DFT results

Task: estimate the r²SCAN result for an O atom (neighbours Ga at 1.81 Å (which has 4 O), Zn at 1.95 Å (5 O), In at 2.16 Å (5 O); 3.08 Å from the defect) at an O vacancy holding one H (charge +1; as H on metal; the missing O was bonded to 2 In, 1 Ga and 1 Zn; nearest metals Ga at 1.8 Å, In at 2.2 Å, In at 2.6 Å, Zn at 3.6 Å and Zn at 3.7 Å) in underdense amorphous InGaZnO<sub>4</sub> of density 5.53 g/cm³ (remark: not checked against measurements; a learned potential made the glass; includes a lasting rearrangement of the glass; without the cell's charged background, about 0.2 eV higher per unit of positive charge; with the core hole its sign may differ).
Answer: initial-state O 1s core-level binding energy shift relative to the O average in the defect-free film -0.65 eV and O 1s binding energy shift without final-state effects, relative to the same atom in the absence of the defect -0.85 eV